When an In atom (bonded to 5 O and 1 H; to 5 O without the defect; 2.13 Å from the defect) at interstitial H (charge -1; as H on metal; nearest metals In at 1.7 Å, In at 2.1 Å, Zn at 2.5 Å, In at 3.2 Å and In at 3.4 Å) in amorphous In-Ga-Zn oxide (In:Ga:Zn = 2:1:1) is calculated with LAK on r2SCAN geometries (remark: such values missed their lab check, which had only other elements; a learned potential made the glass; usually not the lowest form at this charge; includes a lasting rearrangement of the glass), the ¹¹⁵In nuclear quadrupole coupling constant (C_Q) is 296 MHz.

When O vacancy in amorphous In–Ga–Zn–O with a cation ratio In:Ga:Zn of 1:3:6 (sample #2, 154 atoms) is calculated with r2SCAN + transition-state theory (remark: a learned potential made the glass; not checked against measurements; corrected for the glass's own relaxation), the common logarithm of the defect's effective diffusion coefficient in cm² s⁻¹, 100 °C, E_F = E_C, trapping at charge 0 included is -23.8, the common logarithm of the defect's effective diffusion coefficient in cm² s⁻¹, 200 °C, E_F = E_C, trapping at charge 0 included is -18.9, the common logarithm of the defect's effective diffusion coefficient in cm² s⁻¹, 300 °C, E_F = E_C, trapping at charge 0 included is -15.8 and the common logarithm of the defect's effective diffusion coefficient in cm² s⁻¹, 400 °C, E_F = E_C, trapping at charge 0 included is -13.6.

We ran r2SCAN+rVV10 on Hf(NMe2)4 adsorbed on bare β-Ga2O3(010) (undissociated, 0.73 molecules/nm²) (remark: not checked against measurements; partly dissociated, with a bond stretched by over 18%; the surface is metastable, as it has a lower form; a bond of the surface opens) and found that its E_ads (negative for stable adsorption) is -5.63 eV.

We ran RPBE on r2SCAN+rVV10 geometries on free-standing defect-free graphene with one W adatom, at 2% biaxial tensile strain (remark: the same calculation in r2SCAN+rVV10 missed its lab check) and found that its binding energy at the most stable site, relative to the free atom (positive = bound) is 0.17 eV and its E_TS (through-sheet penetration, free atom = 0) is 4.79 eV.

When a C atom (in CHO2; bonded to 2 O, and to Rh of the surface) of reacted HCOOH (split into CHO2 (on Rh) and H (on Rh)) on bare Rh(111) slab (coverage = 1.01/nm2) is calculated with PBEsol ΔSCF on r2SCAN+rVV10 geometries (remark: not checked against measurements; other products may be lower), the C 1s XPS chemical shift with respect to C bound to H and 2 O in gas-phase HCOOH, aligned to the vacuum level by adding the adsorbate-free surface's work function is -3.43 eV.

When CHF3 on an otherwise clean Ir(111) surface (undissociated, 0.98 molecules/nm²) is calculated with r2SCAN+rVV10, the E_def(surface) is 0.00 eV, the E_def(adsorbate) is 0.00 eV, the interaction term of the adsorption energy, with adsorbate and surface in their deformed geometries is -0.28 eV, the nonlocal correlation contribution to the adsorption energy (dispersion) is -0.20 eV, the zero-point energy change upon adsorption (ΔZPE) is 0.01 eV and the highest harmonic wavenumber of the adsorbate is 3060 cm^-1.

We ran r2SCAN+rVV10 on a bilayer of WSSe (S-W-Se from the bottom) on MoSSe (Se-Mo-S from the bottom) with its upper layer shifted 1/6 of the cell's long diagonal from AbA AcA stacking (sites lettered from the bottom, anions in capitals, strained to a common lattice, AbA BaB is at 1/3) (remark: not checked against measurements) and found that its energy relative to AbA BaB stacking is 44.25 meV per unit cell, its vertical distance between the nearest atomic planes of adjacent layers is 3.435 angstrom and its electrostatic potential offset between vacuum plateaus (top minus bottom) is -1.0 mV.

When normal In-O bond near the interface of a-Al2O3 on a-InGaZnO4 (3.3 Å into the amorphous InGaZnO4 from interface 2, total charge 0, reaction: In-O + NH3 → In-NH2 + H-O) is calculated with r²SCAN (remark: one path at one site in one model; only H's modes are counted; not checked against measurements), the ΔZPE of the forward barrier for H is -0.059 eV, the change in forward barrier height due to zero-point energy, deuterated is -0.042 eV, the ΔE_ZPE,rev (H) is -0.014 eV, the ΔZPE of the reverse barrier with deuterium is -0.010 eV, the reaction-energy shift from zero-point motion for ¹H is -0.045 eV and the zero-point energy correction to the reaction energy, with deuterium is -0.032 eV.

When the reaction Sn (second layer) + Si (top layer) → Sn (top layer) + Si (second layer) (direct exchange between the top two layers; the two bonded atoms swap places directly, with no adatom or vacancy to help) on H-covered Si(001)-2×1, strained by −1.5% in its plane (2.29 nm² cell) is calculated with HSE06-D3(BJ)//r2SCAN+rVV10 with a ωB97M-V cluster correction (remark: not checked against measurements), the net energy change on reaction, ΔE is 0.04 eV.

When cyclo[CH(Si)CHCHCHCH] adsorbed on Si-terminated tetragonal WSi2(112) is calculated with optB88-vdW//rev-vdW-DF2 (remark: the same calculation in rev-vdW-DF2 missed its lab check; some starts fell apart, so it may be short-lived), the E_form (ref. SiH4(g), CH4(g), H2(g)) is 4.89 eV.

We ran LAK on r2SCAN geometries on an O atom (bonded to 3 In; 2.55 Å from the defect) at an O vacancy holding one H (charge -1; as H on metal; the missing O was bonded to 4 In; nearest metals Ga at 1.6 Å, In at 2.2 Å, In at 2.3 Å, In at 2.6 Å and In at 3.7 Å) in amorphous InGaO_x (In/Ga = 3/1) (remark: such values missed their lab check; a learned potential made the glass; it may ionize in a larger cell; metals trap two of the electrons, and in HSE06 such forms are almost never as stable as charge +1) and found that its ¹⁷O C_Q is 4.45 MHz.

We ran PBEsol ΔSCF on r2SCAN+rVV10 geometries on a surface Ni atom (bonded to 4 Si, and to Cl of the adsorbate; 0.3 Å above the adsorbate-free surface's top heavy atom) beside intact adsorbed HfCl4 on bare NiSi(010), in the setting Pnma, whose b is the shortest axis (coverage 0.89 per nm²) (remark: its lab check passed, but had no case like this; the thin slab distorts; the surface is metastable, as it has a lower form) and found that its nickel 2p3/2 core-electron binding energy shift (ΔCEBE) from the same level in the substrate is -0.79 eV.

When C replacing Al neighboring C replacing O in sapphire (Al2O3) (charge +3, C1 symmetry, local vibrational mode: the 2nd highest of 4, mainly a stretch of O-C) is calculated with HSE06 at r2SCAN's lattice (remark: its lab check passed, but had no case like this; the structure may be metastable in r2SCAN), the harmonic frequency ω is 1139 cm^-1.

We ran PBEsol on r2SCAN+rVV10 geometries on a parallel-plate capacitor of wurtzite-type GaN(0001) with both Al(111) plates grounded (8 cation planes thick, fcc Al strained to fit the film, single domain) (remark: the same calculation in HSE06 missed its lab check; an electrode reconstructed; an interface reacted; sensitive to the k-mesh; in GaN, electron barriers came out too high and hole barriers too low) and found that its n-type SBH (polarization away from the interface) is 0.40 eV, its electron SBH at the interface on the head side of the polarization vector is 0.55 eV, its hole barrier height for polarization directed away from the interface is 1.52 eV and its p-type SBH (polarization into the interface) is 1.37 eV.

When Si–H bond scission by HF(aq) in the Si(GeH3)2(SiH3)–H cluster model of SiGe (plus 3 explicit H2O, etchant conc. 1 M, proceeding associatively) is calculated with B3LYP-D4/C-PCM (remark: this method missed its lab check), the free energy rise between the two structures that determine the ωB97M-V barrier (25 °C) is 102.0 kJ mol⁻¹.

We ran DLPNO-CCSD(T)/CBS//B3LYP-D4 plus ωB97M-V/SMD solvation on the aqueous cleavage of the Si-O bond of Si(OH)3-OSiH3 (a cluster model of SiO2) by HF with H3O⁺ (3 further explicit waters, etchant at 1 mol/L, its parts already together, associative path) (remark: this method missed its lab check) and found that its relative Gibbs energy of the pre-reactive complex (25 °C, separated reactants as zero) is 27.7 kJ mol⁻¹, its ΔG at 25 °C from the separated reactants to the first transition state (Si–F bond formation with hydrogen transfer) is 70.0 kJ mol⁻¹, its relative free energy ΔG of the adduct IM1 at 25 °C (separated reactants taken as zero) is 48.3 kJ mol⁻¹, its Gibbs energy ΔG of transition state 2 (transfer of hydrogen) relative to the infinitely separated reactants at 25 °C is 53.2 kJ mol⁻¹, its Gibbs free energy of the second intermediate (adduct) relative to the separated reactants at 25 °C is 38.8 kJ mol⁻¹ and its TS3 free energy vs. free reactants (Si-O bond rupture, 25 °C) is 40.9 kJ mol⁻¹.

We ran r2SCAN on HSE06 geometries on a C interstitial in beta-SiC (3C polytype, charge +1, spin 1/2, about D2 symmetry, nucleus: Si with 4 C at 1.87 to 1.89 Å, 7.35 Å from the atom with the most spin, mean of 4 alike) (remark: the isotropic part lacks core polarization) and found that its ²⁹Si isotropic hyperfine coupling constant is -7.78 MHz and its ²⁹Si dipolar hyperfine coupling T (A∥ = a_iso + 2T) is -0.22 MHz.

When the reaction Ru(tmm)(CO)3 → Ru(tmm)(CO)2* + CO (Ru(tmm)(CO)3 = tricarbonyl(trimethylenemethane)ruthenium) at a full inhibitor layer of butanal (bound by butanal → C4H8O*; 0.9 per nm²) on non-crystalline Si3N4 with 4.3 surface NH2 and 4.3 surface NH per square nanometer (cell footprint 1.16 nm²) is calculated with ωB97M-V//r2SCAN+rVV10 (remark: not checked against measurements; an unconfirmed saddle; its edge-sharing tetrahedra may be unusually reactive; one patch of a glass that a learned potential made; the slab has a lower form), the energy of the transition state with respect to the separated reactants is 0.84 eV, the activation barrier from the adsorbed state is 1.67 eV and the shift of the transition-state energy by the inhibitor, inhibited less uninhibited surface, each at its best site is -0.01 eV.

We ran scalar-relativistic r2SCAN on an isolated pair of neutral B and Tl atoms (lowest electronic state found, relative to the separate atoms) (remark: not checked against measurements; lacks spin-orbit coupling, which matters here) and found that its interaction potential at an internuclear distance of 0.8 Å is 137.2 eV, its interaction potential at an internuclear distance of 0.9 Å is 84.74 eV, its interaction potential at an internuclear distance of 1 Å is 53.54 eV, its interaction potential at an internuclear distance of 1.1 Å is 34.26 eV, its interaction potential at an internuclear distance of 1.2 Å is 21.89 eV and its interaction potential at an internuclear distance of 1.3 Å is 13.75 eV.

When the second transition state in the aqueous cleavage of the Si-N bond of Si(NHSiH3)2(OH)-NHSiH3 (a cluster model of silicon nitride) by OH⁻ (3 further explicit waters, etchant at 1 mol/L, associative path; at this point: H transfer) is calculated with B3LYP-D4/C-PCM, the Si(central)–N(leaving) bond length is 1.953 angstrom and the imag. freq. (abs. value) is 1063 cm^-1.

We ran PBEsol on rescaled r2SCAN geometries on a freestanding (111) thin film (t = 0.69 nm) of Al (Fm-3m) (3 atomic layers thick, top surface covered by an ordered nitrogen overlayer at 7.3 atoms nm⁻²) and found that its N(E_F) per atom of the conductor is 0.392 states/(eV atom).

When adsorbed SiH3N(C(CH3)(NCH3))(CH3) on the Si-terminated NiSi2(111) surface is calculated with rev-vdW-DF2, the shortest N–Si bond length between adsorbate and surface is 1.92 angstrom, the longest intra-adsorbate C-N bond length is 1.47 angstrom, the C–C bond length in the adsorbate is 1.49 angstrom, the N–Si bond length in the adsorbate is 1.80 angstrom and the longest intra-adsorbate Si-H bond length is 1.50 angstrom.

We ran RPBE on r2SCAN+rVV10 geometries on one K atom on a freestanding ML h-BN membrane with a tetra-vacancy (B site and its three nearest-neighbour sites empty) (remark: not checked against measurements) and found that its through-plane migration barrier across the sheet from the landing site is 3.01 eV.

When gaseous GaMeEt⁻ (singlet, anion of: ethyl(methyl)gallium) is calculated with ωB97X-D3(BJ), the ZPE is 2.637 eV.

When the hcp Ru(0001) / C11b MoSi2(110) junction (layers bottom-up, 3:1 surface cells, max. strain 1.9%, close-packed directions parallel) is calculated with GGA-PBEsol (remark: the same calculation in r2SCAN missed its lab check; an idealized interface), the work of adhesion between the lower Ru and the upper MoSi2 is 5.03 J/m^2.

When an O atom (of a hydroxyl; neighbours Ga at 1.92 Å (which has 4 O), Zn at 2.08 Å (4 O), Zn at 2.22 Å (5 O); H at 0.970 Å; 0.97 Å from the defect) at interstitial H (charge +1; as a hydroxyl; nearest metals Ga at 2.4 Å, Zn at 2.5 Å, Zn at 2.6 Å, Ga at 2.8 Å and Zn at 3.1 Å) in amorphous Ga-Zn oxide (Ga:Zn = 1:2) is calculated with LAK on r2SCAN geometries (remark: such values missed their lab check; a learned potential made the glass), the ¹⁷O C_Q is -6.37 MHz and the quadrupolar asymmetry parameter η_Q is 0.39.

When the gas-phase dissociative electron attachment e⁻ + SiCl2(NHMe2) → SiCl2⁻ + HNMe2 is calculated with B2GP-PLYP-D3(BJ)//ωB97X-D3(BJ) (remark: not checked against measurements), the E_th (thermochemical, 0 K) is 0.06 eV.

We ran r2SCAN+rVV10//rev-vdW-DF2 on the surface reaction AlH(CH3)2Cl_ads → AlH(CH3)2_ads + Cl_ads on CoAl(110), Al/Co termination (remark: this method puts whole depositions too far uphill; the slab's lower magnetic state isn't used) and found that its reaction energy for separately adsorbed reactants and products is -0.56 eV.

When glide by [0001] on the (10-10) slip plane of GaAs (P63mc) (interplanar spacing 2.31 Å at the slip plane) is calculated with HSE06 on r2SCAN geometries (remark: not checked against measurements; the true top may lie between two points), the γ_usf with in-plane atomic positions held fixed and relaxation along the plane normal is 1547 mJ/m².

When the reaction In* + 3 F* + 3 HCl(g) → In vacancy + InCl3(g) + 3 HF(g) at a top In atom (originally bonded to 6 F) on InF3(01-12) (1.17 nm² cell) is calculated with HSE06-D3(BJ)//r2SCAN+rVV10 (remark: r2SCAN+rVV10 missed its lab check on which materials etch), the overall reaction energy per atom removed is 2.76 eV.

When Si on P's site in zinc-blende InP (F-43m) (net spin 1 μB at charge 0 and 0 μB at charge -1) is calculated with DD-r2SCAN (remark: from an extrapolated curve; such values missed their lab check), the relaxation energy in charge state 0, from the equilibrium geometry of charge state -1 is 0.09 eV and the Huang-Rhys parameter for charge state 0, from the relaxed geometry of charge state -1 is 5.9.

When a Si dangling bond (backed by three O) (charge +1; 4.3 Å into the amorphous SiO2 from the interface at the Si face (0001) of 4H-SiC; nearest its centre are Si at 0.0 Å, O at 1.6 Å and O at 1.6 Å) in a stack of SiO2 on the (0001) and (000-1) surfaces of 4H-SiC is calculated with PBEsol on HSE06 geometries (remark: atoms' shifts narrowly missed their lab check; one small model of the interface), the defect-induced initial-state O 1s CLS of a single atom at 3.1 Å from the centre of the defect is 0.59 eV, the defect-induced Si 2p core-level binding energy shift (initial-state approximation, single atom at 3.1 Å from the defect centre, lower-valued of 2 groups there) is 1.00 eV, the initial-state Si 2p core-electron binding energy shift (ΔCEBE) induced by the defect on one atom lying 3.1 Å from its centre, the higher in value of 2 classes at that radius is 1.57 eV, the defect-induced initial-state O 1s CLS of a single atom at 3.2 Å from the centre of the defect is 1.37 eV, the defect-induced initial-state O 1s CLS of a single atom at 3.3 Å from the centre of the defect is 1.26 eV and the defect-induced O 1s core-level binding energy shift (initial-state approximation, single atom at 3.6 Å from the defect centre, lower-valued of 2 groups there) is 0.65 eV.